DFT results

| crystal | space group | system | method | remark | result |
|---|---|---|---|---|---|
| trigonal AgCuSn$_{2}$ | No. 156 | - | DFT (LDA) | - | calculated bandgap energy 0.00 eV |
| hexagonal molybdenum mononitride | No. 194 | biaxially strained by -2% in the (0001) plane | rSCAN | doubtful: it includes the strain energy of another functional's geometry | strain energy 31.25 meV per atom |